With GGA-PBEsol, we obtain for a neutral O vacancy (4-fold site) in tetragonal NbO3Sr (40-atom simulation cell) a D(E) averaged from about 0.4 eV below to about 0.4 eV above EF of 0.278 states/eV per atom.

With LDA, we obtain for ordered Hf0.8Zr0.2SeTe in P3m1, no. 156 a D(E) averaged from about 0.4 eV below to about 0.4 eV above EF of 0.259 states/eV per atom.

With HSE, we obtain for a neutral Ge interstitial in Sn7Ge4Si in P3m1 (36-atom cell) a D(E) averaged from about 0.4 eV below to about 0.4 eV above EF of 0.165 states/eV per atom.

Calculations on a neutral Cu vacancy in AgCuSnTe3 in P21/m (24-atom cell) with BEEF-vdW (remark: doubtful: the cells may differ in a second way, such as a distortion that only some of them made, so their differences needn't come from the stated change) yield a D(E) averaged from about 0.4 eV below to about 0.4 eV above EF of 0.501 states/eV per atom.

With MS-B86bl, we obtain for Be2Hf in P6/mmm a D(E) averaged from about 0.4 eV below to about 0.4 eV above EF of 0.552 states/eV per atom.

With HSE, we obtain for Cr-site Nb in AlCrMn in I4mm, no. 107 (1-in-9 replacement) a D(E) averaged from about 0.4 eV below to about 0.4 eV above EF of 0.406 states/eV per atom.

Calculations on a neutral Ba vacancy in AuBa2N2 in P-1, no. 2 (30-atom simulation cell) with HSE12s yield a D(E) averaged from about 0.4 eV below to about 0.4 eV above EF of 0.407 states/eV per atom.

With r2SCAN+SOC, we obtain for rock-salt NbC in Fm-3m a D(E) averaged from about 0.4 eV below to about 0.4 eV above EF of 0.354 states/eV per atom.

Calculations on Sn substituting for Ta (next to 4 Ga, 8 Ta and 3 Zr) in ZrTa3Ga2 in Fmm2 (1 in 18) with HSE yield a D(E) averaged from about 0.4 eV below to about 0.4 eV above EF of 0.366 states/eV per atom.

Calculations on CeIrIn5 in P4/mmm with PBEsol+SOC yield a D(E) averaged from about 0.4 eV below to about 0.4 eV above EF of 1.093 states/eV per atom, a maximum local spin moment of 0.514 Bohr magnetons and a largest absolute orbital contribution to an atom's magnetic moment of 0.367 Bohr magnetons.

With r²SCAN, we obtain for Se-site P in BeCu2GeSe4 in I-42m, no. 121 (1-in-16 replacement) a D(E) averaged from about 0.4 eV below to about 0.4 eV above EF of 0.247 states/eV per atom.

Calculations on a neutral Si vacancy in Ni7Si in Fm-3m, no. 225 (32-atom simulation cell) with r2SCAN+rVV10 yield a D(E) averaged from about 0.4 eV below to about 0.4 eV above EF of 0.983 states/eV per atom, a spin polarisation of the electronic states near the Fermi level of -61.09 % and a maximum local spin moment of 0.808 Bohr magnetons.

With LDA, we obtain for In-site Pb in In2SnZr5 in I4/mcm, no. 140 (1-in-8 replacement) a D(E) averaged from about 0.4 eV below to about 0.4 eV above EF of 1.140 states/eV per atom.

With GGA-PBEsol, we obtain for Ba-site Ca (site 2 of 2) in BaGaGe in P63/mmc, no. 194 (1-in-12 replacement) a D(E) averaged from about 0.4 eV below to about 0.4 eV above EF of 0.447 states/eV per atom.

With optB88-vdW, we obtain for Ge2SbSc4 in I-42d, no. 122 a D(E) averaged from about 0.4 eV below to about 0.4 eV above EF of 0.774 states/eV per atom.

Calculations on a neutral Si-on-Ge antisite in Ti5Ge2Si in Fmmm (32-atom cell) with r²SCAN yield a D(E) averaged from about 0.4 eV below to about 0.4 eV above EF of 1.015 states/eV per atom.

Calculations on CuNi4Pt4 in I4/mmm, no. 139 with AM05 yield a D(E) averaged from about 0.4 eV below to about 0.4 eV above EF of 1.518 states/eV per atom, a spin polarisation of the electronic states near the Fermi level of -41.86 % and a maximum local spin moment of 0.667 Bohr magnetons.

Calculations on vanadium-site Sc in rutile vanadium dioxide (1-in-8 replacement) with r²SCAN yield a D(E) averaged from about 0.4 eV below to about 0.4 eV above EF of 0.374 states/eV per atom, a spin polarisation of the electronic states near the Fermi level of 99.00 %, a net μ_spin per cell of 6 Bohr magnetons and a maximum local spin moment of 1.099 Bohr magnetons.

With r2SCAN+SOC, we obtain for AuGaZr6 in Pm-3, no. 200 a D(E) averaged from about 0.4 eV below to about 0.4 eV above EF of 0.854 states/eV per atom.

With LDA, we obtain for Cr4Se8Sn in R-3m, no. 166 a D(E) averaged from about 0.4 eV below to about 0.4 eV above EF of 0.509 states/eV per atom, a spin polarisation of the electronic states near the Fermi level of 81.17 % and a maximum local spin moment of 3.142 Bohr magnetons.

Calculations on Al3IrNb2 in P63/mmc, no. 194 with SCAN yield a D(E) averaged from about 0.4 eV below to about 0.4 eV above EF of 0.505 states/eV per atom.

With r2SCAN+rVV10, we obtain for a neutral native La interstitial in LaMg2Zn4 in I4/mmm, no. 139 (28-atom simulation cell) a D(E) averaged from about 0.4 eV below to about 0.4 eV above EF of 0.436 states/eV per atom.

Calculations on a neutral Rh vacancy in La3Rh2Pt7 in C2/m (36-atom cell) with GGA-PBEsol yield a D(E) averaged from about 0.4 eV below to about 0.4 eV above EF of 0.726 states/eV per atom.

With GGA-PBEsol, we obtain for N-site O in Co3GaN in R-3m, no. 166 (1-in-7 replacement) a D(E) averaged from about 0.4 eV below to about 0.4 eV above EF of 0.796 states/eV per atom, a spin polarisation of the electronic states near the Fermi level of -33.09 %, a net μ_spin per cell of 17.01 Bohr magnetons and a maximum local spin moment of 0.849 Bohr magnetons.

With HSE, we obtain for Nb4Rh in R-3m, no. 166 a D(E) averaged from about 0.4 eV below to about 0.4 eV above EF of 0.650 states/eV per atom.

With GGA-PBEsol, we obtain for a neutral Zn vacancy in HfPtRhZn in I-4m2, no. 119 (32-atom simulation cell) a D(E) averaged from about 0.4 eV below to about 0.4 eV above EF of 0.337 states/eV per atom.

Calculations on Ga3Mg in Pm-3m, no. 221 with GGA-PBEsol (remark: doubtful) yield a D(E) averaged from about 0.4 eV below to about 0.4 eV above EF of 0.411 states/eV per atom.

Calculations on Ti-site Hf (site 1 of 2) in NbO8Ti3 in C2/m, no. 12 (1-in-12 replacement) with TASK yield a D(E) averaged from about 0.4 eV below to about 0.4 eV above EF of 0.486 states/eV per atom.

Calculations on a neutral Ta vacancy (site 2 of 3) in C2MoTa3 in P3m1, no. 156 (24-atom simulation cell) with GGA-PBEsol yield a D(E) averaged from about 0.4 eV below to about 0.4 eV above EF of 0.463 states/eV per atom.

With HSE, we obtain for Si substituting for Ga (next to 4 As) in InGa2NAs2 in Imm2 (10% Si) a D(E) averaged from about 0.4 eV below to about 0.4 eV above EF of 0.110 states/eV per atom.

Calculations on Zn-site Au in Al3Sc3Si2Zn in P-62m, no. 189 (doped with 16.7% gold) with GGA-PBEsol yield a D(E) averaged from about 0.4 eV below to about 0.4 eV above EF of 0.497 states/eV per atom.

Calculations on Ga4La3Pt4 in Immm, no. 71 with HSE yield a D(E) averaged from about 0.4 eV below to about 0.4 eV above EF of 0.548 states/eV per atom.